Ca2Rh5AlB2 (calcium rhodium aluminum boride) (space group P4/mbm) by DFT (r2SCAN) → electrons per atom (filled shells, Rh 4d) 8.4, band centre from the Fermi level (filled shells, Rh 4d) -2.64 eV, electrons per atom (filled shells, Al 3p) 2.3, band centre from the Fermi level (filled shells, Al 3p) -3.01 eV, electrons per atom (filled shells, B 2p) 2.4, band centre from the Fermi level (filled shells, B 2p) -4.03 eV
BaCuAgSb2 (barium copper silver antimonide) (space group I-4m2) by r2SCAN+rVV10 → electrons per atom (filled shells, Sb 5s) 1.7, band centre from the Fermi level (filled shells, Sb 5s) -9.99 eV, electrons per atom (filled shells, Sb 5p) 4.1, band centre from the Fermi level (filled shells, Sb 5p) -3.36 eV
CoU2F10·8H2O (space group P2_1/c) by r2SCAN+U+rVV10 → electrons per atom (filled shells, O 2p) 5.0, band centre from the valence band top (filled shells, O 2p) -5.62 eV, electrons per atom (filled shells, H 1s) 0.3, band centre from the valence band top (filled shells, H 1s) -8.63 eV, electrons per atom (filled shells, F 2p) 5.5, band centre from the valence band top (filled shells, F 2p) -5.07 eV
ScFeRuP2 (scandium iron ruthenium phosphide) (space group I-4m2) by DFT (r2SCAN) → electrons per atom (filled shells, Sc 3d) 1.9, band centre from the Fermi level (filled shells, Sc 3d) -2.66 eV, electrons per atom (filled shells, Fe 3d) 7.1, band centre from the Fermi level (filled shells, Fe 3d) -1.90 eV, electrons per atom (filled shells, Ru 4d) 7.5, band centre from the Fermi level (filled shells, Ru 4d) -3.62 eV
BaRhAl4 intermetallic (space group Pmma) by DFT (r2SCAN) → electrons per atom (filled shells, Ba 5p) 5.9, band centre from the Fermi level (filled shells, Ba 5p) -13.54 eV, electrons per atom (filled shells, Rh 4d) 8.5, band centre from the Fermi level (filled shells, Rh 4d) -3.18 eV, electrons per atom (filled shells, Al 3p) 2.3, band centre from the Fermi level (filled shells, Al 3p) -3.04 eV
Y6SnSb2 (space group P-62m) by r2SCAN+rVV10 → electrons per atom (filled shells, Sb 5s) 1.5, band centre from the Fermi level (filled shells, Sb 5s) -9.88 eV, electrons per atom (filled shells, Sb 5p) 3.8, band centre from the Fermi level (filled shells, Sb 5p) -3.15 eV
Ba2RuPdGa6 intermetallic (space group R-3m) by DFT (r2SCAN) → electrons per atom (filled shells, Ga 4s) 1.2, band centre from the Fermi level (filled shells, Ga 4s) -6.44 eV, electrons per atom (filled shells, Ga 4p) 2.2, band centre from the Fermi level (filled shells, Ga 4p) -3.04 eV
LaMgPd2Ga (space group I-4m2) by DFT (r2SCAN) → electrons per atom (filled shells, La 5d) 2.0, band centre from the Fermi level (filled shells, La 5d) -2.38 eV, electrons per atom (filled shells, La 4f) 0.2, band centre from the Fermi level (filled shells, La 4f) -2.00 eV, electrons per atom (filled shells, Pd 4d) 9.4, band centre from the Fermi level (filled shells, Pd 4d) -3.45 eV
LaMgTe2 (lanthanum magnesium telluride) (space group Amm2) by r2SCAN+rVV10 → electrons per atom (filled shells, La 5d) 2.2, electrons per atom (filled shells, La 4f) 0.2, band centre from the Fermi level (filled shells, La 4f) -2.23 eV, electrons per atom (filled shells, Te 5s) 1.7, band centre from the Fermi level (filled shells, Te 5s) -11.62 eV, electrons per atom (filled shells, Te 5p) 4.7
SrNiPtGe2 (strontium nickel platinum germanide) (space group I-4m2) by DFT (r2SCAN) → electrons per atom (filled shells, Ge 4p) 3.2, band centre from the Fermi level (filled shells, Ge 4p) -3.44 eV
Ba2InRuO6 (barium indium ruthenium oxide) (space group Fm-3m) by DFT (r2SCAN) → electrons per atom (filled shells, Ba 5p) 5.9, band centre from the valence band top (filled shells, Ba 5p) -11.01 eV, electrons per atom (filled shells, In 5s) 0.5, band centre from the valence band top (filled shells, In 5s) -6.44 eV, electrons per atom (filled shells, In 5p) 0.7, band centre from the valence band top (filled shells, In 5p) -4.41 eV
ordered Mg2In2.5Ga0.5 (space group P-1) by DFT (r2SCAN) → electrons per atom (filled shells, In 5s) 1.4, band centre from the Fermi level (filled shells, In 5s) -5.24 eV, electrons per atom (filled shells, In 5p) 2.4, band centre from the Fermi level (filled shells, In 5p) -3.30 eV, electrons per atom (filled shells, Ga 4s) 1.5, band centre from the Fermi level (filled shells, Ga 4s) -5.50 eV
C10H14F3NO3S (space group P2_1) by r2SCAN+rVV10 → electrons per atom (filled shells, C 2p) 2.6, band centre from the valence band top (filled shells, C 2p) -5.51 eV, electrons per atom (filled shells, H 1s) 0.6, band centre from the valence band top (filled shells, H 1s) -5.36 eV, electrons per atom (filled shells, O 2p) 4.6, band centre from the valence band top (filled shells, O 2p) -3.94 eV
Sr2IrPd3Sn4 (space group P-4m2) by DFT (r2SCAN) → electrons per atom (filled shells, Sn 5p) 2.9, band centre from the Fermi level (filled shells, Sn 5p) -2.98 eV
CaCoGa6 (space group P4/mmm) by DFT (r2SCAN) → electrons per atom (filled shells, Co 3d) 8.0, band centre from the Fermi level (filled shells, Co 3d) -1.33 eV, electrons per atom (filled shells, Ga 4s) 1.1, band centre from the Fermi level (filled shells, Ga 4s) -6.65 eV, electrons per atom (filled shells, Ga 4p) 2.2, band centre from the Fermi level (filled shells, Ga 4p) -3.62 eV
Ba2MgAg3Ga4 intermetallic (space group P-4m2) by DFT (r2SCAN) → electrons per atom (filled shells, Ga 4p) 2.7, band centre from the Fermi level (filled shells, Ga 4p) -1.92 eV